Simulation summary

| Compound | Symmetry | Case | Method | Remark | Result |
|---|---|---|---|---|---|
| Pt2Al3 | P-3m1 | free-standing 0.8 nm thick (10-10) film, 7 atomic layers, both faces Al-terminated, 300 K, current along [0001] | PBEsol on rescaled r2SCAN geometries | not checked against measurements | ballistic Landauer conductance per unit width at μ − EF = -0.2 eV 2.47 G₀/nm; ballistic Landauer conductance per unit width at μ − EF = -0.1 eV 2.39 G₀/nm; ballistic Landauer conductance per unit width at μ − EF = +0.1 eV 2.40 G₀/nm; ballistic Landauer conductance per unit width at μ − EF = +0.2 eV 2.83 G₀/nm |
| 2H-MoSe₂ | - | Ni dopant on a Mo site, using elemental reference phases for the atomic chemical potentials | r2SCAN+rVV10 with HSE06 band edges | not checked against measurements | defect formation enthalpy with the Fermi energy at midgap 3.79 eV; most stable charge state with the Fermi level at midgap -1 e |
| amorphous gallium-zinc oxide (1:5 Ga:Zn) | - | Zn atom (bonded to 4 O; 3.34 Å from the defect) at an O vacancy (charge 0; the missing O was bonded to 1 Ga and 3 Zn; nearest metals Ga at 1.5 Å, Zn at 1.6 Å, Zn at 2.7 Å, Zn at 2.8 Å and Zn at 3.1 Å) | r²SCAN | not checked against measurements; a learned potential made the glass; with the core hole its sign may differ | initial-state Zn 1s binding energy relative to the average for zinc in the defect-free film 0.08 eV; initial-state Zn 1s core-level shift (CLS) from the same atom's binding energy in the pristine structure 0.00 eV |
| amorphous indium-gallium oxide (2:1 In:Ga) | - | O atom (bonded to 2 In and 2 Ga; 2.52 Å from the defect) at an O vacancy holding one H (charge -1; as H on metal; the missing O was bonded to 2 In and 1 Ga; nearest metals Ga at 1.5 Å, In at 2.0 Å, In at 2.6 Å, In at 3.2 Å and Ga at 3.2 Å) | HSE06 on r2SCAN geometries | such values missed their lab check; a learned potential made the glass; it may ionize in a larger cell; metals trap two of the electrons, and in HSE06 such forms are almost never as stable as charge +1 | NQCC C_Q for ¹⁷O -2.40 MHz |
| TiC | Fm3̄m | I at an interstitial site, I_C plus the kicked-out C atom, p_HI = p_H₂ = 1 bar, competing compounds not considered | r²SCAN | not checked against measurements; the small cell strains the interstitial, raising its energy | base-10 logarithm of the solid solubility of iodine at 100 °C in atoms per matrix atom -138.3; base-10 logarithm of the solid solubility of iodine at 400 °C in atoms per matrix atom -78.8; base-10 logarithm of the solid solubility of iodine at 800 °C in atoms per matrix atom -51.2 |
| the gas-phase protolysis SnCl4 + CH3C(O)OH → Sn(CH3C(O)O)Cl3 + HCl | - | - | CCSD(T)//ωB97X-D3(BJ) | - | heat of reaction ΔH at 298 K 14.4 kJ/mol |
| α-quartz SiO₂ | - | complex formed by a Mg dopant on a Si site and a F dopant on an O site, μ_tot(q = +2) = 1 μB, μ_tot(q = +1) = 0 μB | HSE06 | it has rearranged away from the named sites; such energies were too low in their lab check | vertical emission energy for radiative capture of an electron by the defect in charge state +2 5.66 eV; vertical absorption energy for exciting a valence band electron to the defect at charge +2 2.16 eV |
| amorphous In-Zn oxide (In:Zn = 1:2) | - | O atom (bonded to 1 In and 3 Zn; 3.92 Å from the defect) at an O vacancy (charge +2; the missing O was bonded to 2 In and 2 Zn; nearest metals Zn at 2.2 Å, Zn at 2.7 Å, In at 2.8 Å, In at 3.0 Å and Zn at 3.1 Å) | HSE06 on r2SCAN geometries | such values missed their lab check; a learned potential made the glass | NQCC C_Q for ¹⁷O -2.87 MHz |